First-principles data

DFT-HSE06 gives Cs6ZnF8 [R-3] a theoretical band-gap energy of 7.07 eV.
r²SCAN+rVV10 gives monoclinic NaUO3Cl [P21/m, No. 11] a theoretical band-gap energy of 2.25 eV.
DFT-HSE06 gives cubic TiMnIrSn [F-43m, No. 216] a theoretical band-gap energy of 0.00 eV.
DFT-HSE06 gives tetragonal BaFeRuAs2 [I-4m2, No. 119] a theoretical band-gap energy of 0.00 eV.
DFT-r2SCAN gives rhombohedral Ni3Pd2AuSe8 [R3m, No. 160] a theoretical band-gap energy of 0.00 eV.
DFT-r2SCAN gives trigonal CsYW2O8 [P-3m1, No. 164] a theoretical band-gap energy of 5.11 eV.
DFT-HSE06 predicts that orthorhombic Y7RhS5 [Cmcm, No. 63] has a theoretical band-gap energy of 0.00 eV.
DFT-HSE06 gives InCrO4F [C2/m] a theoretical band-gap energy of 3.82 eV.
DFT-HSE06 gives orthorhombic TaRhSi [Pnma, No. 62] a theoretical band-gap energy of 0.00 eV.
DFT-HSE06 gives rhombohedral Gd3InO6 [R-3, No. 148] a theoretical band-gap energy of 4.97 eV.
DFT-HSE06 gives Cu2SnSe2S [Cmc21] a theoretical band-gap energy of 0.44 eV.
DFT-HSE06 predicts that Na2Y3AgSe6 [C2/m] has a theoretical band-gap energy of 2.58 eV.
DFT-r2SCAN predicts that cubic ZrRuSb [F-43m, No. 216] has a theoretical band-gap energy of 0.00 eV.
DFT-r2SCAN gives hexagonal Mg2Ir12Si7 [P-6, No. 174] a theoretical band-gap energy of 0.00 eV.
DFT-HSE06 gives monoclinic Na3Ca2TaSe6 [C2/m, No. 12] a theoretical band-gap energy of 1.73 eV.
DFT-r2SCAN predicts that orthorhombic NiRh2S2 [Ibam, No. 72] has a theoretical band-gap energy of 0.00 eV.